According to r²SCAN with HSE06 band edges, the S_i defect in ordered AgTe0.5S1.5 (Cc) has a ZPL energy for electron capture by the +1 charge state of 1.50 eV, a Franck-Condon shift dFC for capture of an electron by a center of charge +1 of 0.19 eV, a mean phonon energy Eph for capture of an electron by the +1 charge state of 27 meV, a classical nonradiative multiphonon (NMP) barrier for electron capture in charge state +1 of 2.26 eV, a photoluminescence peak energy for radiative recombination of a conduction-band electron with the defect in charge state +1 of 1.31 eV and an emission FWHM at room temperature for electron capture in charge state +1 of 0.24 eV. According to r²SCAN with HSE06 band edges, the Te_i defect in Be3Te4Zn (P-43m) (remark: further charges may be stable) has a zero-phonon line (ZPL) for hole capture at q = -2 of 2.18 eV, a Franck–Condon shift for hole capture at charge -2 of 0.51 eV, an average phonon energy for hole capture in charge state -2 of 25 meV, a classical activation energy for non-radiative capture of a hole by the defect with charge -2 of 1.36 eV, an emission peak energy for radiative hole capture in charge state -2 of 1.67 eV and a PL band width W(300 K) for hole capture by the -2 state of 0.40 eV.